Calculations on substitutional iridium (Ir_Si) in silicon (charge 0, spin 1/2, about C3v symmetry, nucleus: Si with 4 Si at 2.36 Å, 7.79 Å from the atom with the most spin, mean of 3 alike) with HSE06 (remark: rough, as it's sensitive to the k-mesh; the isotropic part lacks core polarization) yield a ²⁹Si Fermi contact term of -3.52 MHz and a silicon-29 dipolar hyperfine coupling constant (A∥ − A_iso)/2 of -0.98 MHz.
Calculations on a missing silicon atom paired with a nitrogen-for-carbon substitution (v_Si–N_C) in 4H-silicon carbide (4H polytype, charge -1, spin 1, on the hexagonal site of C and the quasi-cubic site of Si, about Cs symmetry, nucleus: Si with 4 C at 1.82 to 1.90 Å, 1.82 Å from the atom with the most spin, mean of 2 alike, the higher in isotropic coupling's size of 2 such) with DD-PBE0 on HSE06 geometries (remark: the isotropic part lacks core polarization) yield a ²⁹Si Fermi contact term of 13.2 MHz and a silicon-29 dipolar hyperfine coupling constant (A∥ − A_iso)/2 of -0.33 MHz.